Calculated properties

Compound; Space group; Theory; Formation energy [eV/atom]
PuAsOSe2; Pccm; DFT-r2SCAN; -1.61